DFT results

AcOI (#129) | HSE06 | theoretical least direct gap: 4.81 eV | theoretical band gap with spin-orbit coupling: 4.42 eV | theoretical least direct gap with spin-orbit coupling: 4.42 eV
AgTi2(PO4)3 (#167) | r2SCAN | bulk modulus: 139 GPa
LaPrO2Br2 (#99) | r²SCAN+rVV10 (remark: 4f levels left out) | energy above hull: 0.0 meV/atom | density: 6.23 g/cm³
Ta4Pd3S16 (#12) | r²SCAN+rVV10 | states at the Fermi level: 0.11 per eV per atom
In2V3Cl8 (#12) | HSE06 | theoretical band gap: 3.25 eV
In2Sn2Se5 (#12) | r²SCAN+rVV10 | shear modulus: 14.7 GPa | Young's modulus: 37.6 GPa | Poisson ratio: 0.28 | density: 5.52 g/cm³ | hydrostatic bulk modulus: 23.5 GPa | universal anisotropy index: 1.2
Ba6Ru2ON6 (#148) | r2SCAN | field gradient Vzz (N): 2.36 ×10²¹ V/m² | field gradient's asymmetry (N): 0.10 | quadrupole coupling size (N): 1.17 MHz | highest NQR line (N): 0.905 MHz
Ti3S4 (#12) | r2SCAN | plasma frequency: 2.47 eV | rms Fermi velocity: 2.85 ×10⁵ m/s | resistivity times mean free path: 25.4 ×10⁻¹⁶ Ω m² | lowest plasma frequency: 2.04 eV | highest plasma frequency: 2.88 eV | resistivity times mean free path along best axis: 19.6 ×10⁻¹⁶ Ω m²
K3Ag2F7 (#68) | r2SCAN | density: 3.82 g/cm³
GdBiO2I2 (#99) | HSE06 | theoretical band gap: 2.59 eV
Ir2MoSi (#123) | r2SCAN | states at the Fermi level: 0.24 per eV per atom
La2Pd4As3Te (#115) | r2SCAN | electrons per atom (filled shells, As 4s): 1.6 | band centre from the Fermi level (filled shells, As 4s): -11.48 eV | electrons per atom (filled shells, As 4p): 3.6 | band centre from the Fermi level (filled shells, As 4p): -3.72 eV | electrons per atom (filled shells, Te 5s): 1.7 | band centre from the Fermi level (filled shells, Te 5s): -12.52 eV